Computed values

r²SCAN+rVV10 run on C18H16S2 (P-1, No. 2) finished: hull distance = 124 meV/atom, cohesive energy = 5.08 eV/atom, crystal density = 1.48 g/cm3